With rev-vdW-DF2, we obtain for the reaction (EtCp)* → cyclo[C(CHCH3)CHCHCHCH]* + H* on Ni-terminated δ-Ni2Si(100) (axes b < a < c) (remark: not checked against measurements) a reaction energy relative to isolated adsorbed species, without coadsorbate interactions of -0.07 eV. Calculations on the band of the O-H stretch of hydrogen-bonded OH bonded to two Al (one mode per cell) at the reacting site after the step O-H* + O-HfCl3* → (O)2HfCl2* + HCl (earlier: HfCl4 binds at O-H and loses Cl as HCl) on α-Al2O3(0001) (hydroxylated, bridging OH: 15.3 nm⁻²) (lateral cell size 1.4 nm²) with DFT-PBEsol (remark: not checked against measurements; the product may have lower forms; rough, from few k-points) yield an IR band intensity per simulation cell (sum over both field directions parallel to the surface) of 680 km/mol. With B2GP-PLYP-D3(BJ)//ωB97X-D3(BJ), we obtain for the gas-phase dissociation Co(CO)(NO)(SMe2) → Co(NO)(SMe2) + CO (remark: not checked against measurements) a dissociation energy at 0 K of 1.64 eV. With PBE0-D3(BJ)//ωB97X-D3(BJ), we obtain for the gas-phase dissociative ionization e⁻ + AsH2(OtBu) → AsH(OtBu) + H⁺ + 2 e⁻ (remark: not checked against measurements) a thermodynamic threshold energy at 0 K of 16.43 eV. Calculations on gaseous WCl(OH) (name: chloro(hydroxo)tungsten) with CCSD(T)//ωB97X-D3(BJ) (remark: not checked against measurements) yield a VDE (anion) of 1.67 eV. With DFT-r2SCAN, we obtain for a Ga atom (bonded to 4 O; 3.98 Å from the defect) at interstitial H (charge +1; as a hydroxyl; nearest metals Zn at 2.4 Å, Zn at 2.6 Å, Zn at 2.9 Å, In at 2.9 Å and In at 3.4 Å) in amorphous 1:1:2 indium-gallium-zinc oxide (remark: not checked against measurements; a learned potential made the glass; without the cell's charged background, about 0.2 eV higher per unit of positive charge; with the core hole its sign may differ) an initial-state ΔBE(Ga 1s) vs. the Ga mean in the defect-free film of -0.03 eV and a ΔE_B(Ga 1s, initial state) with respect to the same site in the defect-free cell of 0.05 eV. With r²SCAN-D4/SMD//B3LYP-D4, we obtain for the cleavage of the Si-N bond in Si(NH2)3-N(SiH3)2 (Si3N4 cluster model) by aqueous HF in the presence of HCl (associative route in 1 M pre-associated etchant with 3 extra explicit solvent waters) (remark: this method missed its lab check) a free energy of the pre-reaction complex with respect to the isolated reactants at 25 °C of -33.3 kJ/mol, a ΔG‡(TS1) vs. separated reactants (Si–O formation, 25 °C) of -12.2 kJ/mol, a Gibbs free energy of the first intermediate (adduct) relative to the separated reactants at 25 °C of -33.5 kJ/mol, a G(TS2, 2 H transfers) − G(separated reactants) at 25 °C of -38.3 kJ/mol, a relative free energy at 25 °C of the adduct formed as the second intermediate, with the sum of the isolated reactants set to zero of -90.5 kJ/mol and a Gibbs free energy of the third intermediate (adduct) relative to the separated reactants at 25 °C of -75.1 kJ/mol. Calculations on (1-ethyl-1,4-cyclohexadiene)(ethylbenzene)ruthenium adsorbed on a full inhibitor layer of butanethiol (bound by BuSH → C4H9S* + ½ H2; 5.7 per nm²) on pristine Ru(0001) (1.57 nm² slab cell, gas phase at 10 Pa) with transition-state theory on r²SCAN+rVV10 (remark: not checked against measurements; with estimated vibrations) yield a log10(equilibrium coverage) of the molecularly adsorbed species at 250 °C, as a fraction of sites and with reactions neglected of -10.5. With HISS, we obtain for a Si dangling bond backed by two Si and one O near the SiO2/Si0.75Ge0.25(001) interface, with the Si0.75Ge0.25 strained to Si (0.8 Å into the Si0.75Ge0.25 from interface 2, Fermi level at the VBM of Si0.75Ge0.25, against H2 molecules) (remark: one site in one model; not checked against measurements) a defect formation energy at charge +1, measured from the H-passivated configuration of the site of 0.71 eV, a defect formation energy at charge 0, measured from the H-passivated configuration of the site of 1.13 eV and a defect formation energy at charge -1, measured from the H-passivated configuration of the site of 2.59 eV. With optB86b-vdW, we obtain for a parallel bilayer of boron phosphide on WS2 sliding from AbA Bc to AbA Ca stacking (bottom-up stacking notation, uppercase anions, strained into a commensurate 1×1 cell) (remark: not checked against measurements; sensitive to the choice of valence shells) an interlayer binding energy (in AbA Bc stacking) of 25.00 meV/Å². With TASK on r²SCAN geometries, we obtain for Si3Ge (P-4m2) with As on 12.5% of the Ge sites (1.5×10²¹ cm⁻³) (ordered alloy, periodic array of neutral dopants, at the undoped r2SCAN lattice, no spin-orbit coupling) (remark: not checked against measurements) an energy of the conduction valley at 0.33 of the way from Γ to Z relative to the band edge (undoped host) of 0.254 eV and a change on doping in the energy of the conduction valley at 0.33 of the way from Γ to Z relative to the band edge of 0.115 eV. With DFT-HSE06, we obtain for Pb on the Al site in AlAs a d_NN(Pb–As) at q = +1 of 2.64 Å, an off-center displacement of Pb (charge state +1) of 0.09 Å, a d_NN(Pb–As) at q = -1 of 2.74 Å and an off-center displacement of Pb (charge state -1) of 0.85 Å. With transition-state theory on ωB97M-V//r²SCAN+rVV10, we obtain for the reaction N-H* + SiMe3(NMe2) → N-SiMe3* + HNMe2 (SiMe3(NMe2) = (dimethylamino)trimethylsilane) on NH2-terminated α-cristobalite SiO2(101) (4.9 NH2/nm²) (1.63 nm² slab cell, gas phase at 10 Pa) (remark: r2SCAN+rVV10 missed its lab check on sticking probabilities; the slab has a lower form; the surface is metastable, as it has a lower form) an activation energy for reaction out of the adsorbed state from the Arrhenius equation at 250 °C of 1.35 eV, a log10[k(250 °C)/s⁻¹] for the adsorbed precursor state reacting of -2.6, a log10 of the reverse rate constant in s⁻¹ at 250 °C of -4.5 and a log10 of the reaction probability at 250 °C of -14.2. With r²SCAN+rVV10, we obtain for a near-interface C dangling bond with three Si back-bonds at Al2O3/4H-SiC(0001) (0.9 Å into the 4H-SiC from interface 2, the C face, (000-1), of 4H-SiC against Al2O3, total charge 0, reaction: C• + H2 → C-H + H) (remark: one path at one site in one model; the released atom ends up bonded, not free; the start is hardly a minimum; the same calculation in HSE06 missed its lab check) a forward reaction barrier of 0.02 eV. Calculations on the gas-phase reaction W(nPr)F5 → WF5 + nPr with CCSD(T)//PBE0-D3(BJ) yield a DH_298 (bond dissociation enthalpy) of 196.8 kJ/mol. With DFT-HSE06, we obtain for charge-compensated Lu-doped tetragonal HfO2 (P42/nmc) with Lu on 18.8% of cation sites and vacancies on 4.69% of O sites (stress-free, Hf26Lu6O61 SQS supercell, one configuration) (remark: not checked against measurements; the tetragonal cell is distorted, and is tetragonal only on average; nearer to cubic than to tetragonal) a calculated energy band gap (counting any defect levels) of 5.9 eV. With RPBE on r²SCAN+rVV10 geometries, we obtain for a short-circuited TaN(111)/ZnO(0001)/TaN(111) capacitor with a wurtzite film and N-terminated electrodes (monodomain ferroelectric 8 cation layers thick, rocksalt-structured TaN strained to be commensurate with it, sharp interfaces) (remark: the same calculation in HSE06 missed its lab check; an electrode reconstructed; sensitive to the k-mesh; carriers spilled into the film in r2SCAN+rVV10, so barriers and fields reflect a pinned band edge, not the interface) an n-type SBH (polarization away from the interface) of -0.94 eV, an electron barrier Φ_e at the interface with positive bound polarization charge of -0.30 eV, a Schottky barrier for holes Φ_Bp (P away from the contact) of 1.86 eV and a hole Schottky barrier height with polarization pointing toward the interface of 1.21 eV. Calculations on an O atom (bonded to 2 In, 1 Ga and 1 Zn; 3.32 Å from the defect) at interstitial H (charge -1; as a hydroxyl; nearest metals In at 2.3 Å, Zn at 2.5 Å, In at 2.6 Å, Zn at 2.8 Å and In at 2.9 Å) in amorphous 4:2:3 indium-gallium-zinc oxide with LAK on r²SCAN geometries (remark: such values missed their lab check; a learned potential made the glass; metals trap two of the electrons, and in HSE06 such forms are almost never as stable as charge +1; includes a lasting rearrangement of the glass) yield a C_Q(¹⁷O) of -1.96 MHz. Calculations on oxygen interstitial in low-density a-InGaZnO4 with a density of 5.24 g cm⁻³ (peroxide when q = 0, with d(O–In) = 2.14, 2.15 Å for one O, d(O–Zn) = 2.04 Å and d(O–In) = 2.28 Å for the other) with DFT-r2SCAN (remark: a learned potential made the glass; not checked against measurements, and a related check on crystals missed; a single hole may be bound too weakly; one site in one model) yield a (0/-1) acceptor level below the conduction band of 0.79 eV and an acceptor ionization energy (0/-1) of 0.56 eV. Calculations on the reaction WOBr* → WBr* + O* on W(110) with optB88-vdW//rev-vdW-DF2 (remark: this method puts whole depositions too far uphill) yield a reaction energy relative to isolated adsorbed species, without coadsorbate interactions of 0.12 eV. Calculations on the gas-phase electron-impact dissociative ionization PH2(SH) + e⁻ → H⁺ + PH(SH) + 2e⁻ with PBE0-D3(BJ)//ωB97X-D3(BJ) (remark: not checked against measurements) yield a thermodynamic threshold energy at 0 K of 16.68 eV. With HSE06 on r²SCAN geometries, we obtain for an O atom (neighbours Ga at 1.88 Å (which has 3 O), Ga at 2.01 Å (4 O), Zn at 2.07 Å (5 O), In at 2.30 Å (5 O); 2.92 Å from the defect) at an O vacancy (charge +1; the missing O was bonded to 2 Ga and 1 Zn; nearest metals Ga at 1.7 Å, Ga at 1.8 Å, Zn at 2.0 Å, Ga at 2.7 Å and Zn at 3.4 Å) in amorphous 1:3:2 indium-gallium-zinc oxide (remark: not checked against measurements; a learned potential made the glass; this form is never the stable one in HSE06) an A_iso(¹⁷O) of -47.7 MHz, a ¹⁷O hyperfine tensor eigenvalue closest to zero of -36.2 MHz, a principal value of A(¹⁷O) with the second-largest magnitude of -36.5 MHz and a largest-magnitude principal value of the ¹⁷O hyperfine tensor of -70.3 MHz. Calculations on AlBr2Cl_ads → AlBr2_ads + Cl_ads on aluminum-terminated Al3Ti(110) with rev-vdW-DF2 (remark: this method puts whole depositions too far uphill) yield a reaction energy relative to isolated adsorbed species, without coadsorbate interactions of 0.14 eV. With transition-state theory on RPBE-D3(0) on r²SCAN+rVV10 geometries, we obtain for one CO2 molecule on free-standing monolayer h-BN with a ten-atom hole (two fused rings) whose 8 rim atoms each carry one H (the relaxed defect's two sides differ, and one is called the upper) (remark: not checked against measurements; rough, by a factor of ten or more; no tunnelling) a log10 of the through-sheet barrier-crossing rate (s⁻¹ per pore, from the gas phase at 1 bar, 25 °C) of 6.8 and a log10 of the through-sheet barrier-crossing rate (s⁻¹ per pore, from the gas phase at 1 bar, 400 °C) of 6.4. With scalar-relativistic LDA, we obtain for an isolated system of one neutral rubidium atom and one neutral ruthenium atom (lowest-energy electronic solution found, head-on encounter, energy as E_CM) (remark: not checked against measurements) a r_min(E = 1000 eV) of 0.653 Å and a r_min(E = 3000 eV) of 0.4663 Å. With optB88-vdW//rev-vdW-DF2, we obtain for CH3COH* dissociation to CH3CO* + H* at the (111) surface of rhodium (remark: the same calculation in rev-vdW-DF2 missed its lab check) an E_TS − E_IS, with the adsorbed reactant as initial state of 0.49 eV. Calculations on a H–Ga defect pair (H_i–Ga_Ge) in Ge (defect charge 0, lattice constants taken from experiment) with DFT-r2SCAN (remark: such values missed their lab check; one k-point can split like atoms by about 0.3 eV) yield a Ge 2p E_B(defective) − E_B(pristine) in the initial-state picture for an atom 2.4 Å from the defect centre of 0.14 eV, a Ge 2p E_B(defective) − E_B(pristine) in the initial-state picture for an atom 2.6 Å from the defect centre of -0.30 eV, an initial-state Ge 2p core-level binding-energy shift relative to the perfect crystal, averaged over 2 atoms 2.7 Å from the defect center of -0.31 eV, an initial-state Ge 2p core-level binding-energy shift relative to the perfect crystal, averaged over 3 atoms 3.8 Å from the defect center of 0.05 eV, an initial-state Ge 2p core-level binding-energy shift relative to the perfect crystal, averaged over 4 atoms 4.0 Å from the defect center of -0.01 eV and a Ge 2p E_B(defective) − E_B(pristine) in the initial-state picture for an atom 4.3 Å from the defect centre of -0.07 eV. Calculations on gaseous Hf(tBu)(OMe)3 (name: (tert-butyl)trimethoxohafnium) with binary-encounter-Bethe (BEB) theory on Hartree-Fock orbitals with an ωB97M-V threshold (remark: not checked against measurements; Hartree-Fock's electronic state may differ from DFT's) yield a total electron impact ionisation cross-section at 50 eV of 25.5 Å², a total electron impact ionisation cross-section at 70 eV of 27.6 Å², a total electron impact ionisation cross-section at 100 eV of 27.3 Å², a total electron impact ionisation cross-section at 200 eV of 22.1 Å², a total electron impact ionisation cross-section at 500 eV of 13.2 Å² and a total electron impact ionisation cross-section at 1000 eV of 8.07 Å². Calculations on the wet-etch reaction in which HF in water breaks the Si-Si bond of silicon modeled as a Si(SiH3)F2-SiH3 cluster (1 M etchant, 4 more waters treated explicitly, associative channel) with DLPNO-CCSD(T)/CBS//B3LYP-D4 plus ωB97M-V/SMD solvation (remark: this method missed its lab check) yield a ΔG‡(25 °C, largest rise from reactants or any earlier minimum) of 77.4 kJ/mol and a log10 of the per-bond transition state theory rate in s⁻¹ at 25 °C in 1 M etchant of -0.8. With rev-vdW-DF2, we obtain for SiH3CH2CHCH2 on Si-terminated RhSi(011) in the MnP structure, indexed with b < a < c (remark: this method missed its lab check on binding energies) an adsorption Gibbs free energy ΔG_ads(T, p) at T = 200 °C and p = 10 Pa, harmonic approximation of 0.37 eV, an adsorption Gibbs free energy ΔG_ads(T, p) at T = 300 °C and p = 10 Pa, harmonic approximation of 0.66 eV and an adsorption Gibbs free energy ΔG_ads(T, p) at T = 400 °C and p = 10 Pa, harmonic approximation of 0.95 eV. With r²SCAN+rVV10, we obtain for a shorted capacitor of tetragonal (P4mm) BaTiO3 (001) between RuO2-ended SrRuO3(001) electrodes (17 cation planes thick, ending in BaO, cubic perovskite SrRuO3 strained to fit the film, abrupt single-domain model, with Sr in place of all the outermost cations at its top interface, polarized away from the top interface, planes counted from the interface that the polarization points away from) (remark: not checked against measurements) a N(E_F) in cation plane 7 of 1.5e-06 per eV per cation, a N(E_F) in cation plane 8 of 3.1e-06 per eV per cation, a N(E_F) in cation plane 9 of 1.7e-07 per eV per cation, a N(E_F) in cation plane 10 of 1.1e-05 per eV per cation, a N(E_F) in cation plane 11 of 1.3e-06 per eV per cation and a N(E_F) in cation plane 12 of 0.00021 per eV per cation. Calculations on the reaction [C5H7O2]* + Ru(tmm)(CO)3 → [C5H7O2]Ru(tmm)(CO)2* + CO (Ru(tmm)(CO)3 = tricarbonyl(trimethylenemethane)ruthenium) at a full inhibitor layer of acetylacetone (enol) (bound by Hacac + OH* → C5H7O2* + H2O; 2.0 per nm²), less one molecule per cell, on a-TiO2 (4.1 OH/nm²) (1.46 nm² slab cell, gas phase at 10 Pa) with transition-state theory on optB88-vdW//r²SCAN+rVV10 (remark: not checked against measurements; an unconfirmed saddle; one patch of a glass that a learned potential made; with estimated vibrations) yield a base-10 logarithm of the per-site net rate in s⁻¹ at 150 °C, assuming no competing reactions of -13.8, a base-10 logarithm of the per-site net rate in s⁻¹ at 250 °C, assuming no competing reactions of -11.4 and a base-10 logarithm of the per-site net rate in s⁻¹ at 350 °C, assuming no competing reactions of -9.7.